Computed values

Zn₁₁FeLa (No. 12) by r2SCAN meta-GGA => La 5d partial density of states at the Fermi level per eV per La atom 0.67, La 4f partial density of states at the Fermi level per eV per La atom 0.070, Fe 3d partial density of states at the Fermi level per eV per Fe atom 0.93, Zn 3d partial density of states at the Fermi level per eV per Zn atom 0.007
HfZrRh (P4/nmm) by r2SCAN meta-GGA => plasma energy ħω_p 3.94 eV, Fermi velocity vF (rms) 4.04 ×10⁵ m/s, ρλ 13.7 ×10⁻¹⁶ Ω m², lowest free-carrier plasma energy 3.23 eV, max. plasma freq. 4.26 eV, best-axis ρλ 12.0 ×10⁻¹⁶ Ω m²